Computed values

Crystal  Symmetry  Case  Theory  Remark  Result
MgGaAlSe4  I-4  neutral Ga-on-Al antisite, 35-atom cell, from the pure elements  PBEsol  -  defect formation energy 0.65 eV
MoCrC₂  P3̄m1  -  PBE+D2  -  density of states within about 0.2 eV of the Fermi level 0.449 states/eV per atom; mean Fermi velocity 2.928 10⁵ m/s
LaRhSi₃  I4mm  (100) surface plane, 12.7 Å slab  r²SCAN  -  surface energy 1.21 J/m²
Hf₂TiIrSi₄  Pm  -  r²SCAN  -  lattice constant a 5.029 Å; lattice constant b 3.783 Å; lattice constant c 6.561 Å; β of the conventional cell 92.17 °
Sn3Si4Ge7  R3m  -  PET-OMat-S (machine-learned potential)  -  elastic constant C44 32.39 GPa; Poisson's ratio (Hill average) 0.238; Vickers hardness (empirical estimate) 5.300 GPa
δ-WN  P-6m2  (11-20) surface, 5.7 Å film  r²SCAN+rVV10  doubtful  density of states within about 0.2 eV of the Fermi level 0.246 states/eV per atom
Hf₂ZrCN  R3m  N-site O, on 1 of 7 sublattice sites  PBE  -  substitution energy -1.46 eV
Cd₂STe  Pmn2₁  -  WC  -  energy of formation -0.48 eV per atom